r²SCAN predicts that Cd2TeSe in P4/mmm (1 + 1 superlattice) has a theoretical VBM–CBM gap of 0.0 eV.
PBEsol predicts that Zr2GeSiO8 in Pm has a cell volume per atom of 11 Å^3/atom.
revPBE gives InGaAlAs3 in Pm (1 + 1 superlattice) (remark: doubtful: it includes the strain energy of another functional's geometry) an enthalpy of formation of -0.3 eV/atom.
rSCAN gives V6NiSi in Pm-3 (1 + 1 superlattice) (remark: doubtful) a DOS within ~0.4 eV of E_F of 1.096 states/eV per atom and a spin polarisation of the electronic states near the Fermi level of 13.31 %.
SevenNet-0 (machine-learned potential) predicts that IrNiPtCu3 in P3m1 (2 + 2 superlattice) has a cell volume per atom of 13 Å^3/atom.
PBE gives VCrMo2N4 in P-3m1 (2 + 2 superlattice) (remark: doubtful) a cell volume per atom of 9 Å^3/atom.
PBEsol gives CdGeN2 in P3m1 a lattice parameter a of 3.275 angstrom, a lattice constant c of 5.775 angstrom, a crystal density of 6.594 g/cm³, a mean nearest-neighbor separation of 1.924 angstrom and an average Ge nearest-neighbor distance of 1.757 angstrom.
MACE-MPA-0 (machine-learned potential) predicts that Fe2CuNi in P4/mmm has a cell volume per atom of 12 Å^3/atom.
PBE0@PBE predicts that a sheet of Bi2Se2Te (two layers, parallel, Se over Se) has a theoretical VBM–CBM gap of 2.0 eV.
PET-OMAD-S (machine-learned potential) predicts that LiMg in P-3m1 (2 + 2 superlattice) has a cell volume per atom of 21 Å^3/atom.
PET-OMat-S+D3(BJ) (machine-learned potential) gives Sn4TeSeS6 in C2 (1 + 1 superlattice) (remark: doubtful: it relaxed to a cell whose proportions differ from the given one's by over 8%) a cell volume per atom of 28 Å^3/atom.
PBE gives ZrAlFe4 in Pmma (2 + 2 superlattice) (remark: doubtful: it includes the strain energy of another functional's geometry) an enthalpy of formation of -0.2 eV/atom.
PBE+D3(BJ) gives a sheet of ZrTe2 (two layers, turned 180°, Te over a deeper Te) a lattice parameter a of 3.879 angstrom, a mean nearest-neighbor separation of 2.894 angstrom, a geometric thickness (center to center of the outermost atoms) of 10.45 angstrom and an interlayer separation d (center to center) of 6.775 angstrom.
PW91 gives Hf2SnSiO8 in P-1 (1 + 1 superlattice) (remark: doubtful: it includes the strain energy of another functional's geometry) an enthalpy of formation of -2.8 eV/atom.
PBEsol predicts that In2PSb in P-4m2 has an enthalpy of formation of -0.1 eV/atom.
vdW-DF-cx gives an ultrathin sheet of NbS2 (two layers, parallel, S over a hollow) a work function φ of 6.2 eV.